rhombohedral CrNaSe2 (R-3m)
functional: r2SCAN shifted to the HSE06 gap
refractive index at 589 nm (across c): 3.76
refractive index at 589 nm (along c): 3.10

rhombohedral KNbO3 (R3m)
functional: r2SCAN shifted to the HSE06 gap
refractive index at 589 nm (across c): 2.25
refractive index at 589 nm (along c): 2.15
measured: KNbO3 (Amm2): refractive index 2.17 (single crystal, at 633 nm, along c); KNbO3 (perovskite, Amm2): refractive index 2.33 (single crystal, at 514 nm, in the basal plane, 298 K)